Calculated properties

TiFeSb (P63mc) by HSE (remark: doubtful) => N(E) within ~0.2 eV of E_F 0.339 states/eV per atom, spin polarization P close to the Fermi level -30.15 %, largest atomic spin magnetic moment 2.534 Bohr magnetons
Ta2VMo5 (I4/mmm, tetragonal) by r²SCAN => volume per atom 15.8 Å^3/atom
TiAg6Al (Pmm2) by GGA-PBEsol => formation energy from the elements -0.01 eV per atom
Ag2HgSiSeTe3 (Cm, monoclinic) by r²SCAN => volume per atom 30.1 Å^3/atom